Computed values

CH3CCHC/Ir(100) was studied in rev-vdW-DF2, where its shortest interfacial C–Ir bond, adsorbate C to surface Ir equals 1.93 Å, its max. C-C bond length (adsorbate) equals 1.50 Å and its d(C–H) in the adsorbate equals 1.10 Å.